Computed values

GGA-PBEsol gives neutral V_Hf (site 2 of 2) in ordered Hf₀.₇₅Zr₀.₂₅O₂ [P4̄2m, #111] (supercell size: 24 atoms, reference: pure elements) an E_form of 16.8 eV.
GGA-PBE gives a (112̄0) surface slab of ordered Cd₀.₅Zn₀.₅O (around 8 Å in thickness, indices relative to the ordered structure's axes, outermost Cd exchanged for Mg) a VBM depth below vacuum of 5.6 eV.